Within r2SCAN, a Ga atom (bonded to 4 O; 3.55 Å from the defect) at interstitial H (charge +1; as a hydroxyl; nearest metals Ga at 2.4 Å, Zn at 2.5 Å, Zn at 2.6 Å, In at 2.9 Å and Zn at 2.9 Å) in a-InGaZnO4 (cooling rate 270 K/ps) (remark: not checked against measurements; a learned potential made the glass; includes a lasting rearrangement of the glass; without the cell's charged background, about 0.2 eV higher per unit of positive charge; with the core hole its sign may differ) is found to have an initial-state Ga 1s binding-energy shift (relative to its element's mean in the defect-free film) of -0.08 eV and an initial-state Ga 1s binding-energy shift (relative to the same atom without the defect) of -0.10 eV.